At the r²SCAN+rVV10 level, the reaction O-H* + HfCl4 → O-HfCl3* + HCl at a full inhibitor layer of butylphosphonic acid (bound by BuPO3H2 + OH* → PC4H10O3* + H2O; 3.4 per nm²), less one molecule per cell, on amorphous SiO2 with 4.1 OH per nm² (1.45 nm² cell) (remark: one patch of a glass that a learned potential made; the slab has a lower form) shows a reacting H-Cl distance at the transition state of 1.32 Å, a reacting Hf-O distance at the transition state of 2.11 Å, a reacting O-H distance at the transition state of 1.76 Å and a reacting Hf-Cl distance at the transition state of 2.84 Å.
At the r²SCAN+rVV10 level, the reaction O-H* + HfCl4 → O-HfCl3* + HCl at a full inhibitor layer of ethanol (bound by EtOH + OH* → C2H5O* + H2O; 5.4 per nm²) on amorphous Al2O3 with 7.2 OH per 100 Å² of surface (1.11 nm² cell) (remark: one patch of a glass that a learned potential made; the slab has a lower form) shows a reacting H-Cl distance at the transition state of 1.31 Å, a reacting Hf-O distance at the transition state of 2.27 Å, a reacting O-H distance at the transition state of 1.87 Å and a reacting Hf-Cl distance at the transition state of 2.80 Å.